We ran ωB97X-D3(BJ) on gaseous NBr2⁻ (triplet, in loosely held pieces, anion of: nitrogen dibromide) and found that its harmonic wavenumber (mode 1 of 4 in ascending order) is 94 cm-1, its harmonic wavenumber (mode 2 of 4 in ascending order) is 98 cm-1, its harmonic wavenumber (mode 3 of 4 in ascending order) is 101 cm-1 and its harmonic wavenumber (mode 4 of 4 in ascending order) is 715 cm-1. When C<sub>Si</sub>–H<sub>i</sub> in c-silicon (charge 0, C3v symmetry, local vibrational mode: the highest of 4, mainly a stretch of C-H) is calculated with RPBE at r2SCAN's lattice, the harmonic wavenumber (64-site cell, one k-point) is 2532 cm-1. When the band of the Si-O stretch of OH bonded to Si (mixed with the motion of the slab's own bonds; the lower in wavenumber of 2 such; 2 modes per cell) at the reacting site before the step O-H* + O-HfCl3* → (O)2HfCl2* + HCl (earlier: HfCl4 binds at O-H and loses Cl as HCl) on amorphous SiO<sub>2</sub> with 4.1 OH/nm² (lateral cell size 1.5 nm²) is calculated with r2SCAN+rVV10 (remark: such values missed their lab check in r2SCAN+rVV10; one small patch, and a learned potential made the glass), the harmonic wavenumber (intensity-weighted mean) is 975 cm-1 and the harmonic wavenumber with D in place of H is 958 cm-1. When P<sub>Si</sub>–Va<sub>Si</sub> in β-silicon nitride (charge -3, Cs symmetry, local vibrational mode: the 3rd highest of 3 found about its light atoms, mostly of atoms other than the defect's P, in a phonon gap) is calculated with DFT-r2SCAN (remark: its lab check passed, but had no case like this; further local modes may be missing; may lie within the host's longitudinal optical band), the harmonic wavenumber is 778 cm-1 and the harmonic wavenumber (¹⁵N in place of ¹⁴N at an N 1.72 Å from the defect's P) is 765 cm-1. We ran DFT-r2SCAN on vanadium replacing silicon neighboring a carbon interstitial in 4H-silicon carbide (4H polytype, charge -1, C3v symmetry, local vibrational mode: the only one, an asymmetric C-C-V stretch) and found that its harmonic wavenumber is 1562 cm-1, its harmonic wavenumber (¹³C in place of ¹²C at the defect's C) is 1519 cm-1 and its harmonic wavenumber (¹³C in place of ¹²C at a C 1.38 Å from the defect's C) is 1546 cm-1. We ran rev-vdW-DF2 on the band of the O-H stretch of hydrogen-bonded OH bonded to two Hf (one mode per cell) at the reacting site after the step O-H* + HfBr4 → O-HfBr3* + HBr on hydroxylated monoclinic HfO2(-111), with 2.3 terminal OH and 2.3 bridging OH per nm² (1.3 nm² cell) (remark: such values missed their lab check in r2SCAN+rVV10; the product may have lower forms) and found that its harmonic wavenumber is 2890 cm-1.